Relaxed structures from a DFT study of the aqueous oxidation of the Si-Ge bond of Si(OH)2F-GeH3 (a cluster model of SiGe) by HO2⁻; 3 further explicit waters, multistep oxidation

They can include metastable forms and fragments. Learned potentials proposed many of the starting structures.

The reactants' complex (1 F, 1 Ge, 12 H, 7 O and 1 Si atoms, charge -1, singlet), relaxed in B3LYP-D4 in a continuum of water:
22
pbc="F F F"
O -1.143 -0.657 2.385
Si -0.91 -1.459 0.965
O 0.57 -1.457 0.4
F -1.376 -2.976 1.387
Ge -2.491 -0.724 -0.67
O 1.844 1.522 0.645
O 2.441 0.235 0.902
O 0.916 -1.167 -2.201
O 1.503 1.461 -1.995
O -0.3 1.9 2.279
H -0.848 0.292 2.407
H 0.057 2.232 3.116
H -3.961 -0.878 -0.215
H -2.279 0.772 -0.999
H -2.35 -1.493 -2.005
H 1.672 -0.422 0.746
H 0.056 -1.321 -2.622
H 0.757 -1.329 -1.221
H 1.29 0.501 -2.154
H 2.328 1.622 -2.478
H 1.736 1.538 -0.353
H 0.485 1.806 1.683

The products' complex (1 F, 1 Ge, 12 H, 7 O and 1 Si atoms, charge -1, singlet), relaxed in B3LYP-D4 in a continuum of water:
22
pbc="F F F"
O 0.415 0.966 -1.569
Si 0.268 -0.606 -1.518
O 1.315 -1.395 -0.521
F 0.625 -1.28 -2.966
Ge -1.934 -2.558 -0.378
O -1.266 -1.086 -1.205
O 1.793 0.093 1.71
O -0.911 0.554 2.137
O 2.267 2.139 -0.109
O -1.319 2.195 -0.013
H 0.848 0.263 1.943
H 1.602 1.697 -0.723
H -1.235 -3.791 -0.973
H -3.435 -2.523 -0.693
H -1.65 -2.408 1.126
H 2.055 0.881 1.176
H -1.363 -0.273 1.91
H -1.104 1.163 1.377
H 3.122 2.057 -0.556
H 1.529 -0.926 0.327
H -0.661 1.762 -0.645
H -0.96 3.076 0.165

An intermediate (1 F, 1 Ge, 12 H, 7 O and 1 Si atoms, charge -1, singlet), relaxed in B3LYP-D4 in a continuum of water:
22
pbc="F F F"
O -3.143 -0.2 0.402
Si -1.617 -0.762 0.838
O -0.769 0.224 1.893
F -2.309 -1.623 2.158
Ge -0.707 -2.883 0.111
O -0.843 -0.108 -0.685
O -1.211 1.271 -1.036
O 1.742 -0.363 -1.451
O 0.576 2.374 0.686
O 2.949 1.862 -0.501
H -3.097 0.427 -0.337
H -0.222 0.93 1.493
H -1.824 -3.961 0.065
H -0.008 -2.961 -1.269
H 0.327 -3.427 1.133
H -0.585 1.803 -0.481
H 0.789 -0.295 -1.175
H 1.72 -0.469 -2.414
H 0.502 3.275 1.035
H 1.496 2.283 0.321
H 3.65 1.58 0.106
H 2.586 1.023 -0.89
